Calculated properties

Calculations on a substrate-free ZrO2 film 8 cation layers thick, cut parallel to the (011) plane of the non-polar Pbcn crystal (indexed on a 5.0 × 5.6 × 5.2 Å cell, with 3 H2O taken up on each face per 38 Å² cell) with r2SCAN+rVV10 (remark: not checked against measurements; the Pbcn crystal isn't quite a minimum; sensitive to the arrangement of H) yield an average bond length in cation layer 1 from the surface with the higher vacuum level of 2.123 angstrom, an average bond length in cation layer 2 from the surface with the higher vacuum level of 2.109 angstrom, an average bond length in cation layer 3 from the surface with the higher vacuum level of 2.097 angstrom, an average bond length in cation layer 4 from the surface with the higher vacuum level of 2.098 angstrom, an average bond length in cation layer 5 from the surface with the higher vacuum level of 2.098 angstrom and an average bond length in cation layer 6 from the surface with the higher vacuum level of 2.098 angstrom.
Calculations on a vacuum-separated HfO2 (100) slab containing 2 cation planes and constructed from the non-centrosymmetric orthorhombic structure (space group Pca2_1) (polar axis c, with 2 × (O replaced by 2 F) on each face per 25 Å² cell) with r2SCAN+rVV10 (remark: not checked against measurements) yield a bond length averaged over cation layer 1 as counted from each of the two surfaces of 2.085 angstrom.
With r2SCAN+rVV10, we obtain for a vacuum-separated Hf0.5Zr0.5O2 (100) slab containing 6 cation planes and constructed from the non-centrosymmetric orthorhombic structure (space group Pca2_1) (polar axis c, Hf and Zr in alternate planes, bare) (remark: not checked against measurements) an average bond length in cation layer 1 from the positive polar surface of 2.052 angstrom, an average bond length in cation layer 2 from the positive polar surface of 2.113 angstrom, an average bond length in cation layer 3 from the positive polar surface of 2.127 angstrom, an average bond length in cation layer 4 from the positive polar surface of 2.128 angstrom, an average bond length in cation layer 5 from the positive polar surface of 2.115 angstrom and an average bond length in cation layer 6 from the positive polar surface of 2.050 angstrom.
With r2SCAN+rVV10, we obtain for an unsupported (110) slab of rutile TiO2 (space group P42/mnm) containing 4 cation layers (2×1 cell, with 2 × (O added as a peroxide) on each face per 38 Å² cell) (remark: not checked against measurements) a bond length averaged over cation layer 1 as counted from each of the two surfaces of 1.955 angstrom and a bond length averaged over cation layer 2 as counted from each of the two surfaces of 1.950 angstrom.